DFT results

r2SCAN+SOC predicts that Ta2V4CN2 (space group C2) has a formation enthalpy of -0.9 eV atom⁻¹. PET-MAD-S 1.6 (machine-learned potential) predicts that Au1 Pt1 Rh1 Sc1 (space group #47) has an incompressibility of 171 GPa. DFT-HSE06 gives Cu3PSe4 (copper selenophosphate) (space group #215) ((001) biaxial strain, ε = +1%) a strain energy per atom of 0.930 meV per atom and a mean biaxial stress (tension positive) of 0.705 GPa. DFT-r2SCAN gives As4 Ba1 Mg2 Sr3 (space group #8) (under uniaxial strain of +1.5% in the [001] direction) a volume per atom of 30 Å³/atom. DFT-PBEsol gives K3AuC4N4 (space group R3c) (remark: without LO-TO splitting) a maximum zone-center phonon frequency (no LO-TO splitting) of 2098 cm^-1. LDA+U gives FeBiO4 (space group Cmmm) a DOS within ~0.4 eV of E_F of 0.144 states/eV per atom, a spin polarization ratio near the Fermi energy of 48.48 % and a highest spin moment of any atom of 4.264 μB. DFT-PBEsol gives BaSr3AsSbBr2 (space group Pm) a formation enthalpy of -1.6 eV atom⁻¹. DFT-HSE06 gives Ge1 P1 V1 (space group #129) (lattice parameters set to TaGeP values) a min. optical phonon freq. at Γ (imag. as negative) of 74.85 cm^-1.